formula  space group  case  functional  remark  result
orthorhombic CdMgTe2  Pmn21, no. 31  (110) surface plane, film thickness 11.9 Å  optB88-vdW  -  surface energy 0.4 J/m2
rhombohedral AgAu3In4O8  R-3m, no. 166  -  DFT (PBEsol)  -  bulk modulus 132 GPa
EuRh2Ge2  I4/mmm  (100) surface, 6.2 Å film  hybrid DFT (HSE06)  doubtful: it includes the strain energy of another functional's geometry  surface energy 1.5 J/m2
monoclinic GeInTe3  P21/m, no. 11  (010) surface plane, film thickness 4.2 Å  DFT (r2SCAN)  -  mean distance to the nearest neighbour 2.662 Å; distance between the film's outermost nuclei 3.868 Å; shortest distance between two atoms 2.614 Å
rhombohedral Ag3Mg4  R-3, no. 148  -  HSE12s  doubtful  density of states within about 0.4 eV of the Fermi level 0.284 states/eV per atom
Ba5As2  P-1  -  r²SCAN+SOC  -  density of states within about 0.4 eV of the Fermi level 0.842 states/eV per atom
cubic F6PdSb  Fm-3m, no. 225  (001) surface plane, film thickness 8.3 Å  WC  doubtful: this method may have relaxed the cell to another structure than the given one  density of states within about 0.2 eV of the Fermi level 0.518 states/eV per atom
trigonal LiLuSTe  P3m1, no. 156  (11-20) surface plane, film thickness 6.1 Å  HISS+SOC  doubtful: it includes the strain energy of another functional's geometry  surface energy 0.7 J/m2
orthorhombic Ge2Si2TaTi3  Pmm2, no. 25  neutral silicon monovacancy (site 2 of 2), 32-atom host supercell, chemical potentials taken from the elemental phases  DFT (r2SCAN)  -  formation energy 2.1 eV
hexagonal Al3Cu2NiZr3  P-62m, no. 189  (10-10) surface plane, film thickness 5.6 Å  BEEF-vdW  doubtful: it includes the strain energy of another functional's geometry  surface energy 2.1 J/m2
rhombohedral BrClZr  R3m, no. 160  sheet, 1-layer-thick film  DFT (LDA)  -  mean electron effective mass 0.85 m_e
orthorhombic In2MgTe4  Ama2, no. 40  -  WC  -  hole mass (harmonic mean over directions) 0.437 m_e
triclinic BaLaNbO6Zn  P1, no. 1  oxygen-site fluorine (site 3 of 6), 1/24 substitution  DFT (r2SCAN)  -  net spin moment of the cell 1 μB; largest spin moment on one atom 0.474 μB
ZrSn3Se8  P-1  I substituting for Se (site 1 of 4), 1 in 16  PET-OMat-S (machine-learned potential)  doubtful: it includes the strain energy of another functional's geometry  substitution energy -0.4 eV
tetragonal Ge2Si5Sn  I-42m, no. 121  silicon-site aluminum (next to 4 Si), 1/25 substitution  optB88-vdW  -  substitution energy 0.4 eV
rhombohedral Al2N4ScY  R3m, no. 160  yttrium-site lead, 1/4 substitution  BLYP  -  net spin moment of the cell 0.905 μB; largest spin moment on one atom 0.144 μB
triclinic Ir2MnNi6  P-1, no. 2  (001) surface plane, film thickness 5.4 Å  DFT (r2SCAN)  not the ground state  mean distance to the nearest neighbour 2.417 Å; distance between the film's outermost nuclei 4.530 Å; shortest distance between two atoms 2.367 Å
Rh2AgSi  P4/mmm  (110) surface, 8.1 Å film  r²SCAN+SOC  -  density of states within about 0.2 eV of the Fermi level 0.696 states/eV per atom
tetragonal Cs2F5OSb  I4mm, no. 107  (100) surface plane, film thickness 9.5 Å  r²SCAN+D3(BJ)  -  surface energy 0.2 J/m2
tetragonal Cs2H4Ni  I4/mmm, no. 139  (100) surface plane, film thickness 12.2 Å  hybrid DFT (HSE06)  -  calculated band gap 2.7 eV
trigonal Se10Sn2TaTi2  P3m1, no. 156  selenium-site phosphorus (site 9 of 10), 1/30 substitution  HSE03  -  density of states within about 0.4 eV of the Fermi level 0.257 states/eV per atom
orthorhombic CoHfSi  Pnma, no. 62  -  r²SCAN+rVV10+SOC  -  density of states within about 0.4 eV of the Fermi level 0.640 states/eV per atom
InGa4ScN6  Pmm2  -  DFT (PBEsol)  -  volume 12 Å³/atom
orthorhombic MoS8SnW2  Pmm2, no. 25  tungsten-site tantalum (site 1 of 2), 1/4 substitution  DFT (LDA)  -  density of states within about 0.4 eV of the Fermi level 0.319 states/eV per atom
orthorhombic N3TaZn2  Cmc21, no. 36  (100) surface plane, film thickness 14.6 Å  hybrid DFT (HSE06)  -  electron affinity 2.7 eV
TiTaNb  I4mm  -  DFT (PBEsol)  -  density of states within about 0.2 eV of the Fermi level 1.792 states/eV per atom; mean Fermi velocity 3.245 10⁵ m/s
rhombohedral CNi3  -  nickel-site rhenium, 1/24 substitution  DFT (r2SCAN)  -  substitution energy 0.8 eV
orthorhombic HfScTi5Zr  Amm2, no. 38  -  DFT (PBEsol)  -  formation energy 0.0 eV/atom
hexagonal AuC2Mn4Si  P-6m2, no. 187  neutral silicon antisite on the manganese site (site 1 of 2), 32-atom host supercell, chemical potentials taken from the elemental phases  PET-OMat-S (machine-learned potential)  -  formation energy 2.5 eV
Rb2PbSnF6  R3  O substituting for F (next to 1 Sn), 1 in 24  DFT (PBEsol)  doubtful  substitution energy 2.3 eV
HfTiTaPd  P4mm  (110) surface, 9.1 Å film  DFT (LDA)  -  work function 3.9 eV
YSc4AlN6  Cm  neutral Sc vacancy (site 4 of 4), 24-atom cell, from the pure elements  DFT (PBEsol)  doubtful  formation energy 10.0 eV